Simulation summary

Task: estimate the PBEsol on rescaled r2SCAN geometries result for a freestanding 0.44 nm thick membrane with (111) surface orientation, made of cubic Rh (Fm-3m, cubic) (2 ML, T = 300 K, I ∥ [10-1]) (remark: not checked against measurements; the relaxation wasn't fully converged).
Answer: ballistic conductance per unit width for a Fermi level shift of -0.2 eV 12.5 G₀/nm, ballistic conductance per unit width for a Fermi level shift of -0.1 eV 12.3 G₀/nm, ballistic conductance per unit width for a Fermi level shift of +0.1 eV 12.0 G₀/nm and ballistic conductance per unit width for a Fermi level shift of +0.2 eV 11.5 G₀/nm

Q: What does PBEsol on rescaled r2SCAN geometries give for a freestanding 1.09 nm thick membrane with (111) surface orientation, made of cubic RuSi (Pm-3m, cubic) (conduction along [1-21] at 300 K, 13 layers of atoms, each face ending in silicon) (remark: not checked against measurements)?
A: The ballistic conductance per unit width for a Fermi level shift of -0.2 eV is 8.57 G₀/nm, the ballistic conductance per unit width for a Fermi level shift of -0.1 eV is 7.84 G₀/nm, the ballistic conductance per unit width for a Fermi level shift of +0.1 eV is 6.53 G₀/nm and the ballistic conductance per unit width for a Fermi level shift of +0.2 eV is 6.17 G₀/nm.

Task: estimate the r2SCAN result for a freestanding 0.78 nm thick membrane with (001) surface orientation, made of tetragonal WSi2 (I4/mmm, tetragonal) (6 atomic layers thick, terminated on each side by Si 1.29 Å above the next W plane before relaxation, current in the [010] direction at 300 K) (remark: not checked against measurements).
Answer: ballistic conductance per unit width 4.39 G₀/nm, Sharvin conductance per unit area 0.436 ×10¹⁵ S/m², per-area ballistic conductance ratio (G/A)/(G/A)_bulk 3.39 and σ/σ_bulk (same constant τ) 2.03

Q: What does RPBE on rescaled r2SCAN geometries give for a free-standing 0.19 nm thick (100) film of Ir (Fm-3m) (1 atomic layer, 300 K, current along [001]) (remark: not checked against measurements; the relaxation wasn't fully converged; functionals differ widely on its moments)?
A: The ballistic conductance per unit width is 7.60 G₀/nm, the Sharvin conductance per unit area is 3.03 ×10¹⁵ S/m², the per-area ballistic conductance ratio (G/A)/(G/A)_bulk is 1.51, the σ/σ_bulk (same constant τ) is 1.51 and the G↑/(G↑ + G↓) in the ballistic limit (↑ = majority spin) is 38 %.

Task: estimate the RPBE on rescaled r2SCAN geometries result for a freestanding 0.99 nm thick membrane with (110) surface orientation, made of tetragonal Al2Cu (I4/mcm, tetragonal) (ordered oxygen adsorption at 4.9 atoms/nm² on the upper face of a slab of 9 atomic planes, each side ending in Al initially 1.35 Å from the Al plane beneath, conduction along [1-1-1] at 300 K) (remark: not checked against measurements).
Answer: ballistic conductance per unit width for a Fermi level shift of -0.2 eV 7.31 G₀/nm, ballistic conductance per unit width for a Fermi level shift of -0.1 eV 7.43 G₀/nm, ballistic conductance per unit width for a Fermi level shift of +0.1 eV 7.31 G₀/nm and ballistic conductance per unit width for a Fermi level shift of +0.2 eV 6.77 G₀/nm

Task: estimate the r2SCAN result for a freestanding 1.82 nm thick membrane with (110) surface orientation, made of cubic AlNi (Pm-3m, cubic) (9 ML, T = 300 K, I ∥ [001]) (remark: not checked against measurements).
Answer: ballistic conductance per unit width for a Fermi level shift of -0.2 eV 23.3 G₀/nm, ballistic conductance per unit width for a Fermi level shift of -0.1 eV 23.0 G₀/nm, ballistic conductance per unit width for a Fermi level shift of +0.1 eV 22.0 G₀/nm and ballistic conductance per unit width for a Fermi level shift of +0.2 eV 21.5 G₀/nm

Q: What does r2SCAN give for a freestanding 4.05 nm thick membrane with (110) surface orientation, made of cubic Cu (Fm-3m, cubic) (32 ML, T = 300 K, I ∥ [001]) (remark: not checked against measurements)?
A: The ballistic conductance per unit width for a Fermi level shift of -0.2 eV is 48.9 G₀/nm, the ballistic conductance per unit width for a Fermi level shift of -0.1 eV is 49.7 G₀/nm, the ballistic conductance per unit width for a Fermi level shift of +0.1 eV is 50.6 G₀/nm and the ballistic conductance per unit width for a Fermi level shift of +0.2 eV is 50.4 G₀/nm.

Q: What does PBEsol on rescaled r2SCAN geometries give for a freestanding 1.12 nm thick membrane with (10-10) surface orientation, made of hexagonal MoP (P-6m2, hexagonal) (asymmetric slab of 8 atomic layers, ordered Cl adlayer of 9.7 atoms/nm² on the P-terminated top surface, T = 300 K, transport along [1-210]) (remark: not checked against measurements; the adsorbed atoms are so close that they probably repel and overlap)?
A: The ballistic conductance per unit width for a Fermi level shift of -0.2 eV is 8.69 G₀/nm, the ballistic conductance per unit width for a Fermi level shift of -0.1 eV is 8.07 G₀/nm, the ballistic conductance per unit width for a Fermi level shift of +0.1 eV is 8.00 G₀/nm and the ballistic conductance per unit width for a Fermi level shift of +0.2 eV is 8.27 G₀/nm.

Q: What does PBEsol on rescaled r2SCAN geometries give for a freestanding 1.12 nm thick membrane with (110) surface orientation, made of cubic Mo (Im-3m, cubic) (5 atomic planes, ordered array of 7.1 F adatoms per nm² on the upper surface, at 300 K, current flow in the [001] direction) (remark: not checked against measurements)?
A: The ballistic conductance per unit width for a Fermi level shift of -0.2 eV is 15.8 G₀/nm, the ballistic conductance per unit width for a Fermi level shift of -0.1 eV is 16.0 G₀/nm, the ballistic conductance per unit width for a Fermi level shift of +0.1 eV is 15.7 G₀/nm and the ballistic conductance per unit width for a Fermi level shift of +0.2 eV is 16.3 G₀/nm.

Q: What does RPBE on rescaled r2SCAN geometries give for a free-standing 0.64 nm thick (0001) film of Ru (P63/mmc) (3 atomic layers, with 7.9 O atoms/nm² adsorbed in an ordered layer on the top face, 300 K, current along [11-20]) (remark: not checked against measurements)?
A: The ballistic conductance per unit width for a Fermi level shift of -0.2 eV is 9.54 G₀/nm, the ballistic conductance per unit width for a Fermi level shift of -0.1 eV is 10.1 G₀/nm, the ballistic conductance per unit width for a Fermi level shift of +0.1 eV is 10.5 G₀/nm and the ballistic conductance per unit width for a Fermi level shift of +0.2 eV is 9.38 G₀/nm.

Q: What does PBEsol give for a freestanding 0.4 nm thick membrane with (0001) surface orientation, made of hexagonal Co (P6_3/mmc, hexagonal) (2 ML, T = 300 K, I ∥ [1-100]) (remark: not checked against measurements)?
A: The ballistic conductance per unit width for a Fermi level shift of -0.2 eV is 7.14 G₀/nm, the ballistic conductance per unit width for a Fermi level shift of -0.1 eV is 6.92 G₀/nm, the ballistic conductance per unit width for a Fermi level shift of +0.1 eV is 6.28 G₀/nm and the ballistic conductance per unit width for a Fermi level shift of +0.2 eV is 6.03 G₀/nm.

Task: estimate the r2SCAN result for a freestanding 0.67 nm thick membrane with (100) surface orientation, made of cubic Mo3Si (Pm-3n, cubic) (5 atomic layers thick, Mo/Si-terminated on both sides, at 300 K, current parallel to the better-conducting in-plane <100> axis) (remark: not checked against measurements).
Answer: ballistic conductance per unit width for a Fermi level shift of -0.2 eV 7.99 G₀/nm, ballistic conductance per unit width for a Fermi level shift of -0.1 eV 8.84 G₀/nm, ballistic conductance per unit width for a Fermi level shift of +0.1 eV 7.65 G₀/nm and ballistic conductance per unit width for a Fermi level shift of +0.2 eV 8.16 G₀/nm